trigonal Ga3InAs3Sb (space group P3m1, trigonal) was studied in DFT (PBEsol), where its G_VRH equals 31.41 GPa, its Young's modulus (Voigt–Reuss–Hill average) equals 80.06 GPa, its C11 equals 102.4 GPa, its C12 equals 42.56 GPa, its C13 equals 28.69 GPa and its C33 equals 128.2 GPa.
CsCdInCl6 (space group P312) was studied in DFT (PBEsol), where its G_VRH equals 6.15 GPa, its Young's modulus (Voigt–Reuss–Hill average) equals 16.43 GPa, its C11 equals 31.28 GPa, its C12 equals 16.35 GPa and its C13 equals 11.51 GPa.